DFT results

formula & symmetry & case & theory & remark & result \\
\hline
bulk 2H-WSe2 & - & manganese diffusing interstitially, charge state +2, unpaired electrons: 5 & r2SCAN & - & (0 0 1) in-plane migration barrier 0.80 eV; upper bound on the 3D migration barrier 3.59 eV \\
Co2MnGa0.5Sb0.5 & Fm-3m & random alloy & r2SCAN & - & volume 12.3 A^3/atom \\
MgZn2S3 & Imm2, No. 44 & point defect Li(Mg) & DD-RSH-CAM & further charges may be stable & (+1/0) CTL above the VBM 0.66 eV; (+1/0) CTL below the CBM 3.86 eV; (0/-1) CTL above the VBM 0.71 eV; (0/-1) CTL below the CBM 3.81 eV \\
C21H14NOP & P2_1, No. 4 & - & r2SCAN+rVV10 & - & formation energy from the elements -0.01 eV atom⁻¹ \\
Ag2GaBO4 & I-4, No. 82 & point defect Co(Ga) & r2SCAN with HSE06 band edges & further charges may be stable & emission bandwidth at 300 K for electron capture by a center of charge +1 0.45 eV \\
CoSn2O5 & Cmcm & (100) surface, ending in half a plane of CoSn2O5 over CoSn2O5 & r2SCAN+U & - & depth of empty surface states below the conduction band minimum 0.17 eV; mean tensile surface stress (τ11 + τ22)/2 1.6 N/m \\
BiRuSe & P2_1/c, No. 14 & point defect H(i) & HSE06 & - & (+1/0) CTL above the VBM 0.94 eV; (+1/0) CTL below the CBM 0.00 eV \\
Cu2MgSiS4 & I-42m, No. 121 & (103) facet, S termination above Si, from the bulk band edges & r2SCAN & - & CBM depth below vacuum 3.36 eV \\
Ga3AlP4 & P-43m & P on Al's site, in the growth that favours it most & r2SCAN with HSE06 band edges & - & formation energy at the VBM for charge state +2 -0.41 eV; formation energy at the VBM for charge state +1 0.76 eV; formation energy at the VBM for charge state 0 2.17 eV; formation energy at the VBM for charge state -1 4.26 eV; formation energy at the VBM for charge state -2 6.93 eV \\
Hf2Ga3 & Fdd2 & (111) surface, ending in HfGa over Hf & r2SCAN & - & vacuum work function 4.26 eV \\
ZrNi2Si2 & I4/mmm, No. 139 & (103) facet, Ni termination above Si & r2SCAN & - & shift of the outer Ni atoms toward the vacuum, relative to the slab midplane -0.28 Å \\
In0.104Ga0.896Se & P63/mmc & random alloy & HSE06 & - & calculated Eg (with SOC) 1.77 eV; calculated bowing parameter b of the energy gap 0.23 eV \\
Pt4B3 & C2/c & (001) surface, ending in B over Pt & r2SCAN & - & vacuum work function 4.92 eV \\
Na4Ge2Se5 & P-1 & (123) surface, ending in 0.5 Se (out of Na4Se5) over Ge, Na4Se4.5 (out of Na4Se5) and Ge & r2SCAN+rVV10 & - & shift of the outer Se atoms toward the vacuum, relative to the slab midplane 0.17 Å \\
BiAlIrO6 & P-31c, No. 163 & (0001) facet, half a plane of Bi termination above 3 O & r2SCAN & - & vacuum work function 4.72 eV \\
Ca2GeSiN4 & I-4, No. 82 & point defect Al(Si) & r2SCAN with HSE06 band edges & - & (0/-1) CTL above the VBM 0.84 eV; (0/-1) CTL below the CBM 4.16 eV \\
LuVxMn1−xO3 (x = 0.5) & Pnma, No. 62 & disordered solid solution & r2SCAN+U & - & alloy formation energy relative to the end members 4.7 meV/atom; ΔH_mix/[x(1 − x)] 0.093 eV per shared site; net spin moment ms 0.60 μB/atom; calculated density 8.33 g/cc; deviation from Vegard's law, (V − V_Vegard)/V_Vegard 0.1 % \\
4H-SiC & P6_3mc, No. 186 & point defect Cr(i) & HSE06 & - & zero-phonon line for electron capture in charge state +2 1.99 eV; relaxation energy for electron capture in charge state +2 0.35 eV; average vibrational quantum for electron capture by a centre of charge +2 96 meV; lower bound on the electron–phonon coupling strength (Huang–Rhys S) for electron capture at defect charge +2 3.6; classical barrier for electron capture by multiphonon emission at a center of charge +2 1.94 eV; emission maximum assuming radiative electron capture by a center of charge +2 1.64 eV \\
FePtSbO6 & P-31c & (0001) surface, ending in half a plane of Fe over 3 O & r2SCAN+U & - & shift of the outer Fe atoms toward the vacuum, relative to the slab midplane -1.51 Å \\
monoclinic HfO2 & P2_1/c, No. 14 & In(Hf)-Lu(Hf) associate & r2SCAN & - & lowest energy found at a separation of 4.54 Å relative to the nearest-neighbor pair (charge state -2) -0.04 eV \\
Zn2GeSiP4 & I-4, No. 82 & point defect Li(Zn), growth environment most conducive to this defect, lattice site 2c (0, 0.5, 0.25) & r2SCAN with HSE06 band edges & - & E_form (EF at midgap) 0.42 eV \\
Pt12Si5 & I4/m, No. 87 & (110) facet, Pt termination above Si & r2SCAN & - & surface energy 1.28 J/m^2 \\
RhVTe4 & Cm & - & r2SCAN+rVV10 & - & NN V–Te separation 2.56 Å; NN Rh–Te separation 2.65 Å \\
monoclinic ZrO2 & - & point defect Mo(i) & r2SCAN with HSE06 band edges & further charges may be stable & (+3/+2) CTL above the VBM 2.77 eV; (+3/+2) CTL below the CBM 2.44 eV; (+2/+1) CTL above the VBM 3.37 eV; (+2/+1) CTL below the CBM 1.84 eV; (+1/0) CTL above the VBM 4.10 eV; (+1/0) CTL below the CBM 1.10 eV \\
spinel MgSc2S4 & - & point defect Sc(i) & HSE06 & further charges may be stable & (+3/+2) CTL above the VBM 1.87 eV; (+3/+2) CTL below the CBM 0.76 eV; (+2/+1) CTL above the VBM 2.41 eV; (+2/+1) CTL below the CBM 0.23 eV \\
TaC & Fm-3m & In migration by the vacancy mechanism, rock-salt, on Ta's site, paired with a vacancy of Ta & r2SCAN & - & three-dimensional migration energy 5.28 eV; highest transition-state energy among solute hops 1.61 eV \\
CsNi2F6 & Fd-3m, No. 227 & (110) facet, half a plane of F termination above Ni and, on the other side, half a plane of F termination above CsNiF2 & r2SCAN & - & average surface energy 0.75 J/m^2; half the trace of the mean surface stress tensor (tensile positive) 0.2 N/m \\
Mn2CoIn & Imm2 & (010) surface, ending in Mn2CoIn over Mn2CoIn & r2SCAN & - & vacuum work function 4.33 eV \\
hexagonal RbMgF3 & P6_3/mmc, No. 194 & point defect Ho(Mg), Wyckoff site 2a, (x, y, z) = (0, 0, 0), atomic chemical potentials minimizing the defect formation energy & r2SCAN with HSE06 band edges & - & formation energy at the VBM for charge state +1 -5.89 eV; formation energy at the VBM for charge state 0 2.47 eV; formation energy at the VBM for charge state -1 12.21 eV \\
BaAl2Ge2 & I4/mmm, No. 139 & (101) facet, half a plane of Ba termination above Al & r2SCAN & - & mean tensile surface stress (τ11 + τ22)/2 0.2 N/m \\
wurtzite-stannite Ag2HgSnSe4 & - & point defect V(Se), Wyckoff site 2a, (x, y, z) = (0, 0.35, 0.85), atomic chemical potentials minimizing the defect formation energy & r2SCAN+rVV10 with HSE06 band edges & further charges may be stable & formation energy at the VBM for charge state 0 1.24 eV \\
Ca2Zn3Ga & Cm, No. 8 & (20-1) facet, CaZn termination above Zn & r2SCAN & - & vacuum work function 2.78 eV \\